At the HSE06 on r2SCAN geometries level, interstitial Pt at the Frank partial of interstitial type in silicon in Fd3̄m (Burgers vector 1/3⟨111⟩, line along ⟨110⟩, fault plane (111), core structure: 5/7 ring, with every atom fourfold, one defect per 15.4 Å of line) (remark: the same calculation in r2SCAN missed its lab check) shows a binding energy to the dislocation (positive if they attract, Fermi level 0.19 eV above the valence band) of 1.87 eV and a binding energy to the dislocation (positive if they attract, Fermi level 0.8 eV above the valence band) of 1.87 eV.
At the HSE06 on r2SCAN geometries level, N on P's site at the In core of the 90° Shockley partial in indium phosphide in F4̄3m (Burgers vector 1/6⟨112⟩, line along ⟨110⟩, glide plane (111), core structure: glide set, with the double-period reconstruction, one defect per 16.7 Å of line) (remark: the same calculation in r2SCAN missed its lab check in Si) shows a binding energy to the dislocation (positive if they attract, Fermi level 0.82 eV above the valence band) of 0.48 eV and a binding energy to the dislocation (positive if they attract, Fermi level 1.35 eV above the valence band) of 0.47 eV.
According to HSE06 on r2SCAN geometries, Al on Si's site at the Si core of the 30° Shockley partial in silicon carbide in F4̄3m (Burgers vector 1/6⟨112⟩, line along ⟨110⟩, glide plane (111), core structure: glide set, with its core atoms paired along the line, one defect per 12.3 Å of line) (remark: the same calculation in r2SCAN missed its lab check in Si) has a binding energy to the dislocation (positive if they attract, Fermi level at mid-gap, charge +1 at the core and -1 in the bulk) of 1.00 eV and a binding energy to the dislocation (positive if they attract, charge -1) of 0.44 eV.
According to RPBE on PBEsol geometries, Ge on Ta's site at the ⟨100⟩ edge dislocation in tantalum in Im3̄m (⟨100⟩(011) slip system, dislocation line along ⟨011⟩, one defect every 9.3 Å along the dislocation) (remark: the same calculation in r2SCAN missed its lab check) has a binding energy to the dislocation (positive if they attract) of 1.77 eV.
At the HSE06 on r2SCAN geometries level, Cd on Al's site at the Sb core of the 30° Shockley partial in aluminum antimonide in F4̄3m (Burgers vector 1/6⟨112⟩, line along ⟨110⟩, glide plane (111), core structure: glide set, with its core atoms paired along the line, one defect per 17.5 Å of line) (remark: the same calculation in r2SCAN missed its lab check in Si; includes the potential of a charged line, which depends on the cell) shows a binding energy to the dislocation (positive if they attract, Fermi level 0.14 eV above the valence band) of 0.45 eV and a binding energy to the dislocation (positive if they attract, Fermi level 1.01 eV above the valence band) of 0.45 eV.
At the r²SCAN level, interstitial He at the perfect screw dislocation in germanium in Fd3̄m (Burgers vector 1/2⟨110⟩, line along ⟨110⟩, core structure: glide set, reconstructed with a double period, one defect per 16.1 Å of line) (remark: this method missed its lab check in Si; the clean core has a lower form, which was corrected for; the clean dislocation would itself be charged) shows a binding energy to the dislocation (positive if they attract, charge 0) of 0.52 eV.
According to r²SCAN, Ge on Ga's site at the As core of the 90° Shockley partial in gallium arsenide in F4̄3m (Burgers vector 1/6⟨112⟩, line along ⟨110⟩, glide plane (111), core structure: glide set, with the double-period reconstruction, one defect per 16.0 Å of line) (remark: this method missed its lab check in Si; includes the potential of a charged line, which depends on the cell) has a binding energy to the dislocation (positive if they attract, Fermi level at mid-gap, charge -1 at the core and +1 in the bulk) of 0.24 eV and a binding energy to the dislocation (positive if they attract, charge +1) of -0.04 eV.
At the r²SCAN level, interstitial Cu at the Te core of the 30° Shockley partial in CdTe in F-43m (Burgers vector 1/6⟨112⟩, line along ⟨110⟩, glide plane (111), lowest core structure found, one defect per 18.5 Å of line) (remark: this method missed its lab check in Si; includes the potential of a charged line, which depends on the cell) shows a binding energy to the dislocation (positive if they attract, Fermi level 0.51 eV above the valence band) of 1.20 eV and a binding energy to the dislocation (positive if they attract, Fermi level 1.12 eV above the valence band) of 1.20 eV.
According to PBEsol, Cu on Au's site at the 1/2⟨110⟩ 60° dislocation in gold in Fm3̄m (slip vector 1/2⟨110⟩ on (111), line sense along ⟨110⟩, one defect per 8.7 Å of dislocation length) (remark: the same calculation in r2SCAN missed its lab check in other metals) has a binding energy to the dislocation (positive if they attract) of 0.11 eV.
At the HSE06 on r2SCAN geometries level, interstitial C at the perfect 60° dislocation in carbon in Fd3̄m (Burgers vector 1/2⟨110⟩, line along ⟨110⟩, glide plane (111), core structure: glide set, with a 5/7 ring and its core atoms paired along the line, one defect per 10.1 Å of line) (remark: the same calculation in r2SCAN missed its lab check in Si) shows a binding energy to the dislocation (positive if they attract, charge 0) of 8.14 eV, a binding energy to the dislocation (positive if they attract, charge +1) of 7.89 eV and a binding energy to the dislocation (positive if they attract, charge -1) of 9.29 eV.
At the dielectric-dependent r2SCAN hybrid on r2SCAN geometries level, interstitial H at the Al core of the 30° Shockley partial in aluminum arsenide in F4̄3m (Burgers vector 1/6⟨112⟩, line along ⟨110⟩, glide plane (111), core structure: glide set, with its core atoms paired along the line, one defect per 16.1 Å of line) (remark: the same calculation in r2SCAN missed its lab check in Si; includes the potential of a charged line, which depends on the cell) shows a binding energy to the dislocation (positive if they attract, Fermi level at mid-gap, charge +1 at the core and -1 in the bulk) of 2.24 eV.
At the r2SCAN on PBEsol geometries level, Ta on W's site at the ⟨100⟩ edge dislocation in tungsten in Im3̄m (⟨100⟩(011) slip system, dislocation line along ⟨011⟩, one defect every 8.9 Å along the dislocation) (remark: this method missed its lab check) shows a binding energy to the dislocation (positive if they attract) of 0.36 eV.
According to RPBE on PBEsol geometries, Ar on Mo's site at the ⟨100⟩ edge dislocation in molybdenum in Im3̄m (⟨100⟩(011) slip system, dislocation line along ⟨011⟩, one defect every 8.9 Å along the dislocation) (remark: the same calculation in r2SCAN missed its lab check in other metals) has a binding energy to the dislocation (positive if they attract) of 3.30 eV.
According to r²SCAN, Zn on Ga's site at the Ga core of the 30° Shockley partial in gallium phosphide in F4̄3m (Burgers vector 1/6⟨112⟩, line along ⟨110⟩, glide plane (111), core structure: glide set, with its core atoms paired along the line, one defect per 15.4 Å of line) (remark: this method missed its lab check in Si; includes the potential of a charged line, which depends on the cell) has a binding energy to the dislocation (positive if they attract, charge -1) of -0.01 eV.
According to r²SCAN, Au on B's site at the B core of the 90° Shockley partial in boron arsenide in F4̄3m (Burgers vector 1/6⟨112⟩, line along ⟨110⟩, glide plane (111), core structure: glide set, with the double-period reconstruction, one defect per 13.5 Å of line) (remark: this method missed its lab check in Si) has a binding energy to the dislocation (positive if they attract, Fermi level 0.11 eV above the valence band) of 2.47 eV and a binding energy to the dislocation (positive if they attract, Fermi level 0.54 eV above the valence band) of 2.20 eV.
According to r²SCAN, interstitial Mg at the threading screw (c-type) dislocation in aluminum nitride in P6₃mc (pure screw, b = [0001] along its own line, minimum-energy core found, single defect in a cell 10.0 Å long along the line) (remark: this method missed its lab check in Si; the core shifts or is rebuilt, so it depends on the defects' spacing) has a binding energy to the dislocation (positive if they attract, Fermi level 1.18 eV above the valence band) of 4.37 eV and a binding energy to the dislocation (positive if they attract, Fermi level 3.33 eV above the valence band) of 8.42 eV.
According to r²SCAN, As on N's site at the perfect basal screw dislocation in gallium nitride in P6₃mc (Burgers vector 1/3⟨11-20⟩, line along ⟨11-20⟩, core structure: shuffle set, in the middle of a six-membered ring, one defect per 12.7 Å of line) (remark: this method missed its lab check in Si) has a binding energy to the dislocation (positive if they attract, charge 0) of 1.28 eV and a binding energy to the dislocation (positive if they attract, charge +1) of 1.87 eV.
According to HSE06 on r2SCAN geometries, As on N's site at the perfect screw dislocation in BN in F-43m (Burgers vector 1/2⟨110⟩, line along ⟨110⟩, lowest core structure found, one defect per 10.2 Å of line) (remark: the same calculation in r2SCAN missed its lab check in Si) has a binding energy to the dislocation (positive if they attract, Fermi level 1.71 eV above the valence band) of 1.80 eV and a binding energy to the dislocation (positive if they attract, Fermi level 4.51 eV above the valence band) of 1.84 eV.
At the r²SCAN level, the Zn vacancy at the Zn core of the 30° Shockley partial in zinc selenide in F4̄3m (Burgers vector 1/6⟨112⟩, line along ⟨110⟩, glide plane (111), core structure: glide set, unreconstructed, one defect per 16.0 Å of line) (remark: this method missed its lab check in Si; includes the potential of a charged line, which depends on the cell) shows a binding energy to the dislocation (positive if they attract, Fermi level 0.57 eV above the valence band) of 1.72 eV and a binding energy to the dislocation (positive if they attract, Fermi level 1.56 eV above the valence band) of 1.72 eV.
At the r²SCAN level, N on P's site at the P core of the 30° Shockley partial in boron phosphide in F4̄3m (Burgers vector 1/6⟨112⟩, line along ⟨110⟩, glide plane (111), core structure: glide set, with its core atoms paired along the line, one defect per 12.8 Å of line) (remark: this method missed its lab check in Si; includes the potential of a charged line, which depends on the cell) shows a binding energy to the dislocation (positive if they attract, Fermi level 0.15 eV above the valence band) of 0.73 eV and a binding energy to the dislocation (positive if they attract, Fermi level 1.15 eV above the valence band) of 1.90 eV.